Simulation summary

compound & symmetry & system & functional & remark & result \\
\hline
2H-MoS2 & P63/mmc, No. 194 & defect pair of substitutional C on the S site and substitutional Cl on the S site, 2H polytype, at the measured lattice, charge 0, C3v symmetry, local vibrational mode: the highest of 2, 2-fold degenerate & HSE06 hybrid DFT & - & harmonic frequency ω 611 cm⁻¹ \\
amorphous InGaZnO4 with 6.9 OH/nm² & - & band of the O-H stretch of weakly hydrogen-bonded OH bonded to Ga (one mode per cell) at the reacting site before the step O-H* + O-AlMe2* → (O)2AlMe* + CH4 (earlier: AlMe3 monomer binds at O-H and loses Me as CH4), cell area 1.2 nm² & r²SCAN+rVV10 & such values missed their lab check in r2SCAN+rVV10; one small patch, and a learned potential made the glass; noisy force constants & harmonic frequency ω 3763 cm⁻¹; harmonic vibrational frequency upon H-to-D isotopic substitution 2739 cm⁻¹ \\
amorphous SiO2 with 4.1 OH per nm² & - & band of the C-H stretch of CH bonded to two C and Ru (4 modes per cell) at the reacting site before the step O-H* + O-Ru(EtCp)* → (O)2Ru* + EtCpH (earlier: Ru(EtCp)(dmpd) binds at O-H and loses dmpd as Hdmpd; dmpd = 2,4-dimethylpentadienyl), 1.5 nm² cell & r²SCAN+rVV10 & such values missed their lab check in r2SCAN+rVV10; one small patch, and a learned potential made the glass & harmonic freq. (intensity-weighted avg.) 3210 cm⁻¹; anharmonic vibrational frequency in the Morse approximation 3083 cm⁻¹; harmonic vibrational frequency upon H-to-D isotopic substitution 2378 cm⁻¹ \\
clean Ru(0001) & - & band of the skeletal bend at N bonded to two C and two Ru (mixed with the antisymmetric Ru-N stretch of N bonded to two C and two Ru; skeletal bend at Ru bonded to N and 9 Ru; the lower in wavenumber of 2 such; one mode per cell) at the reacting site after the step SiMe3* → SiMe2* + Me* (earlier: SiMe3(NMe2) dissociates at its bond to NMe2), cell area 1.0 nm² & rev-vdW-DF2 & such values missed their lab check in r2SCAN+rVV10; the product may have lower forms & harmonic frequency ω 399 cm⁻¹ \\
β-Si3N4(0001) with 6.0 NH2 and 6.0 NH per nm² & - & band of the Si-N stretch of NH2 bonded to Hf and Si (the higher in wavenumber of 2 such; one mode per cell) at the reacting site before the step N-HfCl2(NH2)* + NH3 → N-HfCl(NH2)2* + HCl (earlier: HfCl4 binds at N-H and loses Cl as HCl, then NH3 replaces the grafted group's Cl with NH2, releasing HCl), 1.5 nm² cell & rev-vdW-DF2 & such values missed their lab check in r2SCAN+rVV10 & harmonic frequency ω 818 cm⁻¹ \\
hydroxylated monoclinic HfO2(-111) with terminal and bridging OH densities of 2.3 and 2.3 nm⁻² respectively & - & band of the symmetric S-O stretch of O bonded to Hf and S (mixed with the skeletal bend at S bonded to C and three O; one mode per cell) at the reacting site after the step OH* + MeSO3H → O3SMe* + H2O, cell area 1.3 nm² & r²SCAN+rVV10 & such values missed their lab check in r2SCAN+rVV10; the product may have lower forms & harmonic frequency ω 1032 cm⁻¹; harmonic vibrational frequency upon H-to-D isotopic substitution 1001 cm⁻¹ \\
bare p(2x2) Si(100) slab with buckled Si–Si dimers & - & band of the symmetric N-C stretch of CH3 bonded to N (the lower in wavenumber of 2 such; one mode per cell) at the reacting site after the step HfCp(NMe2)3 → Hf(C5H5)(NMe2)2* + NMe2*, cell area 1.2 nm² & r²SCAN+rVV10 & the product may have lower forms & harmonic frequency ω 914 cm⁻¹; harmonic vibrational frequency upon H-to-D isotopic substitution 809 cm⁻¹ \\
3C-SiC & F-43m, No. 216 & defect pair of substitutional B on the Si site and a C-on-Si antisite, 3C polytype, charge 0, Cs symmetry, local vibrational mode: the 2nd highest of 6, mostly of atoms other than the defect's C and B, in a phonon gap & PBEsol at r²SCAN's lattice & its lab check passed, but had no case like this & harmonic frequency ω 702 cm⁻¹ \\